Calculated properties

According to ωB97M-V/SMD//B3LYP-D4, the intermediate formed during In–As scission of InCl2(H2O)-AsH2 (InAs model cluster) by OH⁻ in water (3 further explicit waters, etchant at 1 mol/L, hydrolysis; at this point: with the bond whole and no new group other than water on the metal) has a Wiberg bond order (WBO) of the indium–arsenic bond to the leaving group of 0.41, a central In atomic charge (IAO) of 1.22 e and a net atomic charge of the leaving As from IAO population analysis of 0.25 e.
At the PBE0-D3(BJ) level, gaseous TaCl4(acac) (acac: acetylacetonato) shows an electric dipole moment of 7.01 D, an orbital energy of the HOMO of -7.96 eV, a calculated HOMO–LUMO gap of 4.63 eV, a ZPE correction to the electronic energy of 310.6 kJ mol⁻¹, a S°_298 of 534 J/(mol K) and a calculated harmonic wavenumber of the strongest IR absorption band of 1634 cm-1.